O diffusion along the coincidence interface of Ir(111) with β-Si3N4(0001), matched at 25:3 surface cells, rotated by 30°, Si3N4 strained by 3.2% and 3.2%; r²SCAN (remark: this method missed its lab check; an idealized interface; metastable, as the host can rebuild around the defect; some host atoms leave their sites in the lowest form); relative stability of the O interstitial (energy above the lowest-energy O state there): 0.28 eV